First-principles data

Formula, Case, Theory, Distance between the Pt and O atoms whose bond is broken in the reaction [Å], Pt-O Mayer bond order (bond broken by the reaction), Distance between the H and N atoms whose bond is broken in the reaction [Å], H-N Mayer bond order (bond broken by the reaction), Pt–N separation for the bond created by the reaction [Å], Mayer bond order of the new Pt–N bond made by the reaction
pre-reaction complex of Pt(acac)2 with HN(CH₃)₂ in the gas-phase protolysis giving Pt(N(CH₃)₂)(acac) and Hacac, "singlet; Hacac: acetylacetone (enol), acac: acetylacetonate", ωB97X-D3(BJ), 2.00, 0.57, 1.04, 0.89, 2.03, 0.69